Simulation summary

Crystal  Space group  System  Method  Remark  Result
tungsten carbide  P$\bar{6}$m2, #187  unsupported 1.28-nm-thick nanosheet with (0001) faces, made, 9 atomic planes, W termination on each side, ordered N adsorption on the top surface at 6.8 atoms nm⁻², [11$\bar{2}$0] transport at 300 K, from projections onto atom-centered spheres  r2SCAN  -  share of the ballistic conductance (layer 6 from the top, C) 1.2 %; share of the ballistic conductance (layer 7 from the top, W) 10.1 %; share of the ballistic conductance (layer 8 from the top, C) 2.7 %; share of the ballistic conductance (layer 9 from the top, W) 25.9 %
zirconium disilicide  Cmcm, #63  unsupported 0.48-nm-thick nanosheet with (110) faces, made, 8-layer slab, Si-terminated on both sides, outermost Si–Si interlayer spacing 0.37 Å before relaxation, transport along [001] at 300 K, projected onto atomic spheres  r2SCAN  partly reconstructed from the ideal cut  share of the ballistic conductance (layer 1 from the top, Si) 8.7 %; share of the ballistic conductance (layer 2 from the top, Si) 7.8 %; share of the ballistic conductance (layer 3 from the top, Si) 7.2 %; share of the ballistic conductance (layer 4 from the top, Zr) 26.3 %
copper  Fm$\bar{3}$m, #225  unsupported 1.14-nm-thick nanosheet with (110) faces, made, slab of 9 atomic layers, ordered H adlayer (5.5 atoms/nm²) on the top surface, 300 K, transport along [1$\bar{1}$0], projected onto atomic spheres  r2SCAN  -  share of the ballistic conductance (layer 6 from the top) 11.6 %; share of the ballistic conductance (layer 7 from the top) 10.9 %; share of the ballistic conductance (layer 8 from the top) 11.1 %; share of the ballistic conductance (layer 9 from the top) 10.0 %
PtAl  P213  free-standing 3.9 nm thick (100) film, 32 atomic layers, both faces Al/Pt-terminated and cut 0.92 Å above the next Al/Pt layer, 300 K, current along the more conductive in-plane <100> axis, by projection on atomic spheres  r2SCAN  -  share of the ballistic conductance (layer 19 from the top, Al/Pt) 2.5 %; share of the ballistic conductance (layer 20 from the top, Al/Pt) 2.6 %; share of the ballistic conductance (layer 21 from the top, Al/Pt) 2.4 %; share of the ballistic conductance (layer 22 from the top, Al/Pt) 2.6 %; share of the ballistic conductance (layer 23 from the top, Al/Pt) 2.4 %; share of the ballistic conductance (layer 24 from the top, Al/Pt) 2.5 %
TaSi2  P6222  free-standing 0.37 nm thick (10-10) film, 5 atomic layers, both faces Si-terminated and cut 0.66 Å above the next Si layer, 300 K, current along [1-210], by projection on atomic spheres  r2SCAN  -  share of the ballistic conductance (layer 1 from the top, Si) 10.2 %; share of the ballistic conductance (layer 2 from the top, Si) 5.2 %; share of the ballistic conductance (layer 3 from the top, Ta) 70.1 %; share of the ballistic conductance (layer 4 from the top, Si) 5.3 %; share of the ballistic conductance (layer 5 from the top, Si) 9.3 %
TiSi2  Cmcm  free-standing 2.93 nm thick (010) film, 21 atomic layers, both faces Si-terminated and cut 1.99 Å above the next Ti layer, 300 K, current along [100], by projection on atomic spheres  r2SCAN  -  share of the ballistic conductance (layer 1 from the top, Si) 8.2 %; share of the ballistic conductance (layer 2 from the top, Ti) 11.4 %; share of the ballistic conductance (layer 3 from the top, Si) 1.0 %; share of the ballistic conductance (layer 4 from the top, Si) 0.7 %; share of the ballistic conductance (layer 5 from the top, Ti) 8.3 %; share of the ballistic conductance (layer 6 from the top, Si) 1.7 %
nickel monosilicide  Pnma, #62  unsupported 1.11-nm-thick nanosheet with (001) faces, made, conduction along [010] at 300 K, partitioned by atomic-sphere projection weights, slab of 16 atomic layers cleaved to leave Si 0.59 Å above the underlying Ni plane on each face, ordered array of 5.9 N adatoms per nm² on the upper face  r2SCAN  -  share of the ballistic conductance (layer 12 from the top, Si) 1.8 %; share of the ballistic conductance (layer 13 from the top, Si) 1.7 %; share of the ballistic conductance (layer 14 from the top, Ni) 8.1 %; share of the ballistic conductance (layer 15 from the top, Ni) 10.2 %; share of the ballistic conductance (layer 16 from the top, Si) 4.1 %